Compound	Symmetry	Method	Result
Sr2Al2Si	No. 12	r²SCAN	Sr 4d partial density of states at the Fermi level per eV per Sr atom 0.30; Al 3p partial density of states at the Fermi level per eV per Al atom 0.25; Si 3p partial density of states at the Fermi level per eV per Si atom 0.12
La2Co2PdP4	P-4m2	r²SCAN	La 5d partial density of states at the Fermi level per eV per La atom 0.25; La 4f partial density of states at the Fermi level per eV per La atom 0.077; Co 3d partial density of states at the Fermi level per eV per Co atom 0.51; Pd 4d partial density of states at the Fermi level per eV per Pd atom 0.25; P 3p partial density of states at the Fermi level per eV per P atom 0.21
Hf6CoZn5	No. 71	r²SCAN	Hf 5d partial density of states at the Fermi level per eV per Hf atom 0.78; Co 3d partial density of states at the Fermi level per eV per Co atom 0.19; Zn 3d partial density of states at the Fermi level per eV per Zn atom 0.011
ordered Cs1.5Li0.5USe3	No. 12	r2SCAN+rVV10	U 6d partial density of states at the Fermi level per eV per U atom 0.060; U 5f partial density of states at the Fermi level per eV per U atom 0.93; Se 4p partial density of states at the Fermi level per eV per Se atom 0.043